Computed values

Crystal  Symmetry  Case  Method  Remark  Result
Co3Ni3Cu2  Pmm2  1/1 SL  EAM (force field)  -  bulk modulus 161 GPa
Sc2NiPd  P4/mmm  2 + 2 superlattice  r2SCAN  -  density of states within about 0.4 eV of the Fermi level 0.604 states/eV per atom
BaPbTi2O6  P4mm  2 + 2 superlattice  PBEsol  -  volume 12.5 Å³ per atom
CoAlGe  Pnma  -  PET-OMat-S (machine-learned potential)  -  elastic Debye temperature 445.0 K
Ta2VFe  P4/mmm  -  PBEsol  -  volume 14.5 Å³ per atom
ordered Ta3Al0.5Ga0.5  C2/m  2/2 SL  r2SCAN  -  volume 17.3 Å³ per atom
CaIrPtSiGe  Pmm2  1/1 SL  r2SCAN  -  mean distance from Ge to its 4 nearest neighbours 2.476 Å
hcp Sn  P63/mmc  -  r2SCAN  doubtful: the k-mesh, or the interpolation on it, may be too coarse  mean distance to the nearest neighbour 3.333 Å; lattice constant a 3.404 Å; lattice constant c 5.384 Å